Calculated properties

Sc9HfAl2 [P4/mmm] was studied in MVS, where its density of states within about 0.4 eV of the Fermi level equals 1.163 states/eV per atom.